With r2SCAN+D4, we obtain for AgCuZnSiTe₃Se [#1] a mean atomic volume of 26.4 Å^3/atom.
Calculations on rhombohedral LaCuO₃ (+1.2% [112̄0] uniaxial strain) with PBEsol+DMFT yield a theoretical electronic band gap of 0.00 eV.
With MGGAC, we obtain for YPb₂NbO₆ [#12] a CBM effective mass of 0.34 m0.
With r2SCAN+SOC, we obtain for LiAsF6 [Fm-3m] a formation energy of -2.57 eV atom⁻¹.
Calculations on Rb₂InScS₄ [#164] with r²SCAN yield a lattice constant a of 3.885 Å, a lattice constant c of 15.20 Å, a ρ of 3.836 g/cm3 and a nearest-neighbor distance averaged over all atoms of 2.805 Å.
With r²SCAN, we obtain for V2W3N5 [P-6m2] a DOS near E_F (about ±0.2 eV) of 0.431 states/eV per atom.
With GGA-PBEsol, we obtain for B₃N₂P [#44] (+3.6% biaxial strain parallel to (100)) a mean atomic volume of 8.1 Å^3/atom.
With PBEsol+SOC, we obtain for TaRh [#51] a DOS near E_F (about ±0.2 eV) of 0.941 states/eV per atom and a mean Fermi velocity ⟨v_F⟩ of 4.031 10⁵ m/s.